First-principles data

* Mn$_2$PRbSe (I4mm): r²SCAN+rVV10 largest local moment 3.88 Bohr magnetons, μ$_{0M}$ 0.00 T, energy by which FM order is favored over the best competing order -476 meV per magnetic atom